rVV10 run on zinc tin nitride (ZnSnN2) in No. 14 (remark: doubtful: it includes the strain energy of another functional's geometry) finished: total-energy difference E − E_R3m = -35.82 meV per atom
TPSS run on 4H-silicon carbide, initialized in form 2 of P63mc (remark: doubtful: it includes the strain energy of another functional's geometry) finished: total-energy difference E − E_R3m = -0.21 meV per atom
RPA@r²SCAN run on GaSCl in No. 11 finished: total-energy difference E − E_R3m = 36.33 meV per atom
SevenNet-l3i5 (machine-learned potential) run on GeSc2Te4 in No. 166 (remark: doubtful: it includes the strain energy of another functional's geometry) finished: total-energy difference E − E_R3m = 542.5 meV per atom
SCAN run on SrNiPdSi in P63mc (remark: doubtful: it includes the strain energy of another functional's geometry) finished: total-energy difference E − E_R3m = 0.08 meV per atom
r²SCAN+rVV10 run on rutile tungsten dioxide (remark: doubtful: it includes the strain energy of another functional's geometry) finished: total-energy difference E − E_R3m = 38.05 meV per atom
GFN1-xTB (tight binding) run on indium(III) nitride (InN) finished: total-energy difference E − E_R3m = 5.81 meV per atom
SevenNet-l3i5 (machine-learned potential) run on CaInI3 in No. 63 (remark: doubtful: it includes the strain energy of another functional's geometry) finished: total-energy difference E − E_R3m = -36.47 meV per atom
rev-vdW-DF2 run on SrBi2S4 in R-3m finished: total-energy difference E − E_R3m = -171.1 meV per atom
vdW-DF3-opt2 run on silver bismuth telluride (AgBiTe2) in No. 166, initial structure: R-3m (remark: doubtful: it includes the strain energy of another functional's geometry) finished: total-energy difference E − E_R3m = -181.9 meV per atom
rMS-RPBEl run on NbS2 in Pa-3 (remark: doubtful: it includes the strain energy of another functional's geometry) finished: total-energy difference E − E_R3m = 454.7 meV per atom
SevenNet-0 (machine-learned potential) run on YPdAu4 in No. 216 finished: total-energy difference E − E_R3m = 64.93 meV per atom
vdW-DF3-opt2 run on mercuric sulfide (HgS) in No. 136 (remark: doubtful: it includes the strain energy of another functional's geometry) finished: total-energy difference E − E_R3m = 35.64 meV per atom
MS2 run on B1 germanium carbide (remark: doubtful: it includes the strain energy of another functional's geometry) finished: total-energy difference E − E_R3m = 820.6 meV per atom